compound  symmetry  case  functional  density of electronic states g(E) within roughly 0.2 eV on either side of the Fermi level [states/eV per atom]
tetragonal Ba5AgZn4  No. 123  (110)-oriented surface, 8.5 Å film  PBEsol  0.957